Calculated properties

PBEsol run on GeS [R3m], -4.5% biaxial strain in the (0001) plane, other dimensions held (remark: doubtful) finished: d_min(S–first shell) = 2.538 angstrom, longest S–neighbour distance in the first coordination sphere = 2.660 angstrom